Simulation summary

Calculations on the initial uptake of bis(ethylcyclopentadienyl)ruthenium after the inhibitor (dimethylamino)trimethylsilane (100 Pa; a layer with a one-molecule gap in each cell wherever it stays) on bare Ru(0001) versus amorphous TiO2 with 4.1 OH per nm² (precursor at 10 Pa) with transition-state theory on rev-vdW-DF2//r2SCAN+rVV10 (no better than guessing on published processes) (remark: this method missed its lab check on sticking probabilities; first steps on ideal surfaces, not a film's selectivity; one patch of a glass that a learned potential made; this approach missed its lab check on selectivity; uptake on Ru(0001) may be too high; uptake on TiO2 may be too low) yield a log10 of the uptake rate ratio of Ru(0001) to TiO2 at 150 °C of 20.6, a log10 of the uptake rate ratio of Ru(0001) to TiO2 at 250 °C of 17.7 and a log10 of the uptake rate ratio of Ru(0001) to TiO2 at 350 °C of 15.7.